Simulation summary

[hybrid DFT (HSE06)] β-silicon nitride (P63/m, #176), vacancy on the N sublattice, charge 0, spin 1/2, on the N site with 3 Si at a mean 1.73 Å, about Cs symmetry, nucleus: N with 3 Si at 1.73 Å, 4.37 Å from the atom with the most spin, mean of 2 alike: ¹⁴N HFC principal value Aii (lowest in magnitude) = 1.88 MHz, ¹⁴N A-tensor eigenvalue of intermediate magnitude = 1.89 MHz, ¹⁴N hyperfine A-tensor eigenvalue with the largest absolute value = 2.67 MHz, core-polarization correction to the ¹⁴N Fermi-contact hyperfine coupling = -0.19 MHz